DFT results

* Ru(0001), with a full layer of H in fcc hollows, N atom (in C8H23N2Si; bonded to H, 2 C and Si) of reacted SiH2(NEt2)2 (turned into C8H23N2Si (with H from the slab, on Ru)), coverage 0.63 per nm²: PBEsol ΔSCF on r2SCAN+rVV10 geometries (remark: not checked against measurements; other products may be lower) core-level N 1s binding-energy shift (relative to N bonded to 2 C and Si in gaseous SiH2(NEt2)2, after adding the adsorbate-free surface's work function) 2.19 eV
* HfO$_2$ (amorphous, 6.7 surface OH per nm²), N atom (in a molecule with no bond to the surface; bonded to H and 2 Si; accepting an H bond from O, donating an H bond to O) of intact adsorbed SiMe3(NHSiMe3), adsorption density 0.84 nm⁻²: r2SCAN ΔSCF on r2SCAN+rVV10 geometries (remark: not checked against measurements; one small patch, and a learned potential made the glass) N 1s binding energy shift referenced to N bonded to H and 2 Si in gaseous SiMe3(NHSiMe3) -0.52 eV, initial-state part of the N 1s shift (relative to N bonded to H and 2 Si in gaseous SiMe3(NHSiMe3)) 0.56 eV, final-state (screening) part of the N 1s shift (relative to N bonded to H and 2 Si in gaseous SiMe3(NHSiMe3)) -1.08 eV
* hydroxylated (001) surface of anatase TiO$_2$ with 4.7 terminal OH groups per nm², N atom (bonded to H and 2 C) of intact adsorbed imidazole, adsorption density 0.78 nm⁻²: PBEsol ΔSCF on r2SCAN+rVV10 geometries (remark: not checked against measurements; the real surface's full reconstruction is left out) core-level N 1s binding-energy shift (relative to N bonded to H and 2 C in gaseous imidazole) 0.28 eV
* clean Cu$_2$O(111), N atom (in C8H21N2Si; bonded to 2 C and Si) of reacted SiH2(NEt2)2 (split into C8H21N2Si (on Cu and O) and H (on Cu)), adsorption density 0.81 nm⁻²: PBEsol ΔSCF on r2SCAN+rVV10 geometries (remark: not checked against measurements; another termination may be more stable; the surface is metastable, as it has a lower form; includes a rearrangement of the slab; other products may be lower) N 1s core-level BE shift referenced to N bonded to 2 C and Si in the isolated BDEAS precursor 0.30 eV
* Ta$_2$O$_5$ (amorphous, 4.7 surface OH per nm²), N atom (in C12H29N3Ta; bonded to 2 C and Ta; one of 2 alike) of the adsorbed product of the step O-H* + Ta(NtBu)(NEt2)3 → O-Ta(NtBu)(NEt2)2* + HNEt2, adsorption density 0.79 nm⁻²: r2SCAN ΔSCF on r2SCAN+rVV10 geometries (remark: not checked against measurements; one small patch, and a learned potential made the glass; the surface is metastable, as it has a lower form; the product may have lower forms) N 1s core-level shift relative to N bonded to 2 C and Ta in gas-phase Ta(NtBu)(NEt2)3 -1.05 eV, initial-state part of the N 1s shift (relative to N bonded to 2 C and Ta in gaseous Ta(NtBu)(NEt2)3) -0.20 eV, final-state (screening) part of the N 1s shift (relative to N bonded to 2 C and Ta in gaseous Ta(NtBu)(NEt2)3) -0.85 eV
* SiO2 on Si3N4, N atom (bonded to 1 N at 1.51 Å and 2 Si at 1.72 to 1.82 Å; 2.6 Å from the defect's centre; 3.5 Å into the amorphous Si3N4 from the interface) at interstitial O (charge 0; 2.4 Å into the amorphous Si3N4 from the interface) in a stack: r2SCAN ΔSCF on HSE06 geometries (remark: atoms' shifts narrowly missed their lab check; one small model of the interface; atoms move off their sites) ΔBE(N 1s) vs. the interior mean of defect-free amorphous Si$_3$N$_4$ 1.25 eV
* w-AlN, germanium-calcium pair (Ge$_{\mathrm{Al}}$–Ca$_{\mathrm{Al}}$), charge 0, atom: N with 1 Ge at 1.81 Å, 2 Al at 1.85 to 1.87 Å and 1 Ca at 2.22 Å, 1.8 Å from the defect: PBEsol ΔSCF on r2SCAN geometries (remark: such values missed their lab check) N 1s core-level shift relative to the perfect crystal -0.08 eV
* hydroxylated ($\bar{1}$11) face of monoclinic-phase ZrO$_2$ bearing 4.5 bridging OH groups per square nanometer, N atom (bonded to H and 2 C) of intact adsorbed imidazole, adsorption density 0.75 nm⁻²: r2SCAN ΔSCF on r2SCAN+rVV10 geometries (remark: not checked against measurements) core-level N 1s binding-energy shift (relative to N bonded to H and 2 C in gaseous imidazole) -0.17 eV, initial-state part of the N 1s shift (relative to N bonded to H and 2 C in gaseous imidazole) 0.99 eV, final-state (screening) part of the N 1s shift (relative to N bonded to H and 2 C in gaseous imidazole) -1.16 eV
* (0001) surface of β-Si$_3$N$_4$ with OH and NH coverages of 6.0 and 6.0 nm⁻², N atom (in C12H33N4Zr; bonded to 2 C and Zr; one of 3 alike) of reacted Zr(NEtMe)4 (turned into C12H33N4Zr (with H from the slab, on O)), adsorption density 0.67 nm⁻²: HSE06 ΔSCF on r2SCAN+rVV10 geometries (remark: not checked against measurements; the surface is metastable, as it has a lower form; other products may be lower) N 1s binding energy shift relative to N bonded to 2 C and Zr in gas-phase TEMAZ 0.06 eV
* clean Pd(111) surface, N atom (in C6H18N3Si; bonded to 2 C and Si, and to Pd of the surface; one of 2 alike) of reacted SiH(NMe2)3 (split into C6H18N3Si (on Pd) and H (on Pd)), adsorption density 0.95 nm⁻²: RPBE ΔSCF on r2SCAN+rVV10 geometries (remark: not checked against measurements; other products may be lower) ΔBE(N 1s) vs. N bonded to 2 C and Si in SiH(NMe2)3(g) (adsorbate-free surface work function added) 0.02 eV
* Al$_2$O$_3$ layer on the (0001) surface of GaN, N atom (bonded to 3 Ga at 1.84 to 1.85 Å; 2.1 Å from the defect's centre; 6.2 Å into the GaN from the interface at the N face (000-1) of GaN) at a Ga vacancy (charge -3; 6.1 Å into the GaN from the interface at the Ga face (0001) of GaN) in a stack: PBEsol ΔSCF on HSE06 geometries (remark: atoms' shifts narrowly missed their lab check; one small model of the interface; the glass has partly ordered) change in the same atom's N 1s binding energy on introducing the defect -2.39 eV, N 1s ΔBE, initial-state part (with defect minus without, same atom) -2.43 eV, final-state contribution to the N 1s core-level shift relative to the same atom without the defect 0.04 eV
* BN (F-43m), Be on B's site next to O on N's site, charge 0, atom: N with 3 B at 1.52 to 1.54 Å and 1 Be at 1.63 Å, 1.6 Å from the defect: PBEsol ΔSCF on r2SCAN geometries (remark: such values missed their lab check) N 1s core-level shift relative to the perfect crystal -0.91 eV